Task: estimate the rMS-RPBEl result for tetragonal Sn5Pb3S2Se2Te4 [I4mm] (remark: doubtful: it includes the strain energy of another functional's geometry).
Answer: enthalpy of mixing ΔH_mix from the P4mm end members Pb4SSeTe2 and Sn4SSeTe2 -5.165 meV/atom

Task: estimate the DFT-r2SCAN result for a neutral Co vacancy in MnCoZn2 [P4mm] (32-atom cell, from the pure elements).
Answer: energy of formation 1.0 eV

Task: estimate the r2SCAN+D3(BJ) result for triclinic In5Al2Sb7 [P1].
Answer: calculated widest gap in the density of states around E_F 0.563 eV and calculated HOMO-LUMO energy gap ΔE_HL 0.563 eV

Q: What does DD-r2SCANH give for a substitutional Ge impurity at the Al site in tetragonal Al2SiTe [I-42d] (1 of 16 replaced)?
A: The calculated HOMO-LUMO energy gap ΔE_HL is 0.000 eV.